crystal  space group  system  functional  remark  result
monoclinic lead tin sulfide (Pb3Sn2S5)  C2/m  neutral Pb-site vacancy (V_Pb) (site 2 of 2), supercell of 30 atoms  DFT-PBEsol  -  calculated HOMO-LUMO energy gap ΔEHL 0.000 eV
orthorhombic cesium manganese sulfide (Cs2MnS2)  Ibam  P substituting for S (P_S), dopant: P, 25%  DFT-HSE06  -  calculated HOMO-LUMO energy gap ΔEHL 0.511 eV; total spin moment per cell 9 Bohr magnetons; maximum atom-resolved spin moment 4.247 Bohr magnetons
InAl7N4P4  Cm  Ge substituting for Al (site 7 of 7), 14.3% Ge  DFT (LDA)  -  calculated HOMO-LUMO energy gap ΔEHL 0.000 eV
orthorhombic GeSc2Se2Te2  Imm2  In substituting for Ge (In_Ge), 1/5 substitution  DFT-PBE  -  calculated HOMO-LUMO energy gap ΔEHL 0.000 eV
orthorhombic Nb4Ta2AsP5  Imm2  Zr substituting for Nb (Zr_Nb) (site 4 of 4), dopant: Zr, 25%  DFT (LDA)  -  calculated HOMO-LUMO energy gap ΔEHL 0.000 eV
Ta3VO10  Pm  N substituting for O (site 6 of 10), 10% N  PBE0  -  calculated HOMO-LUMO energy gap ΔEHL 0.000 eV; total spin moment per cell 1 Bohr magnetons; maximum atom-resolved spin moment 0.663 Bohr magnetons
trigonal indium gallium arsenide (InGa2As3)  P3m1  neutral F in an interstitial position (F_i), supercell of 24 atoms  DFT-PBE  -  calculated HOMO-LUMO energy gap ΔEHL 0.000 eV
CdZn3O4  P3m1  -  PBE+D3(BJ)  -  calculated HOMO-LUMO energy gap ΔEHL 0.182 eV
orthorhombic AlCuAsI  I212121  S substituting for As (S_As), dopant: S, 12.5%  DFT-PBE  -  calculated HOMO-LUMO energy gap ΔEHL 0.000 eV
trigonal magnesium zinc oxide (MgZn2O3)  P3m1  Ni substituting for Zn (Ni_Zn) (site 1 of 2), dopant: Ni, 25%  PW91  -  calculated HOMO-LUMO energy gap ΔEHL 0.000 eV
trigonal ordered In0.25Ga0.75Se  P3m1  Bi substituting for Se (Bi_Se) (site 4 of 4), 1/16 substitution  rev-vdW-DF2  -  calculated HOMO-LUMO energy gap ΔEHL 0.000 eV
orthorhombic ordered Si0.5Ge0.5  Pmna  with -3% equibiaxial strain applied parallel to (001)  AM05  -  calculated HOMO-LUMO energy gap ΔEHL 0.077 eV
orthorhombic titanium tin sulfide (TiSnS4)  Imma  -  DFT-PBEsol  -  calculated HOMO-LUMO energy gap ΔEHL 0.000 eV
rhombohedral Al2In5As5Sb2  R3m  -  DFT-PBEsol  -  calculated HOMO-LUMO energy gap ΔEHL 0.000 eV
tetragonal SnPb3SeTe3  P4/mmm  Bi substituting for Se (Bi_Se), 1/4 substitution  DFT-r2SCAN  -  calculated HOMO-LUMO energy gap ΔEHL 0.000 eV
rhombohedral Al2Ga2AsSb3  R3m  Sn substituting for Sb (Sn_Sb) (site 3 of 3), dopant: Sn, 8.33%  DFT-PBEsol  -  calculated HOMO-LUMO energy gap ΔEHL 0.000 eV
trigonal Sn3SeTe2  P-3m1  neutral Se interstitial (Se_i), supercell of 24 atoms  DFT-HSE06  doubtful: the k-points may have missed a band edge, or a crossing of bands  calculated HOMO-LUMO energy gap ΔEHL 0.105 eV
trigonal indium aluminum arsenide (In2AlAs3)  P3m1  neutral Al-site vacancy (V_Al), supercell of 24 atoms  PBEsol+D3(BJ)  -  calculated HOMO-LUMO energy gap ΔEHL 0.000 eV
Si2GeSn  P-4m2  Mg substituting for Sn, under +2% of biaxial strain in the (001) plane, 12.5% Mg  AM05  doubtful: the moment doesn't fit the electron count, so bands are partly filled on this k-mesh  calculated HOMO-LUMO energy gap ΔEHL 0.000 eV
trigonal MoWS3Te  P3m1  Cl substituting for S (Cl_S) (site 1 of 3), dopant: Cl, 16.7%  PBE0  -  calculated HOMO-LUMO energy gap ΔEHL 0.000 eV
monoclinic Ti4N4SO  Cm  C substituting for N (C_N) (site 1 of 2), 1/12 substitution  HSE06+D3(BJ)  -  calculated HOMO-LUMO energy gap ΔEHL 1.593 eV; total spin moment per cell 1 Bohr magnetons; maximum atom-resolved spin moment 0.383 Bohr magnetons